When Ag₅PS₄I₂ in Amm2 is calculated with revPBE+D3(BJ), the lowest zone-centre optic mode frequency (negative when imaginary) is -28.39 cm-1.

We ran r²SCAN on ordered Zr₀.₅Ti₀.₅N in Cmmm and found that its unit cell dimension a is 8.878 angstrom, its unit-cell parameter b is 12.52 angstrom, its cell length c is 3.128 angstrom, its calculated density is 6.384 g/cm^3, its average nearest-neighbor distance is 2.165 angstrom and its shortest Ti nearest-neighbour distance is 2.110 angstrom.

We ran PET-OMat-S (machine-learned potential) on Fe₃Pt₄Ni₅ in Amm2 (+4.5% isotropic strain within the (010) plane) and found that its elastic strain energy is 52.55 meV/atom and its half-trace of the in-plane stress tensor (compression negative) is 13.88 GPa.

When MnPtGeSi in P2₁ is calculated with PET-OMat-S (machine-learned potential), the lowest zone-centre optic mode frequency (negative when imaginary) is 84.79 cm-1.

When ScCu₂InO₄ in P-3m1 is calculated with MACE-MPA-0 (machine-learned potential), the cell volume per atom is 13.7 Å^3/atom.

When wurtzite MgSe in P63mc (+3.6% shear strain between [0001] and [11-20]) is calculated with PBEsol, the lowest zone-centre optic mode frequency (negative when imaginary) is 53.83 cm-1, the ⟨ε_∞⟩ is 4.732 and the mean long-wavelength refractive index is 2.175. In the lab, unstrained MgSe (rock salt, Fm-3m) shows a refractive index of 2.44 (at 589 nm). In the lab, unstrained MgSe (rock-salt, Fm-3m) shows an electronic permittivity of 5.95.

We ran PBEsol on Sr₂ZrRuO₆ in I4/m (+3% isotropic strain within the (001) plane) and found that its net magnetic moment μ is 0.20 μB per atom.

When MnZrO₃ in R-3 is calculated with PBE, the net magnetic moment μ is 0.00 μB per atom.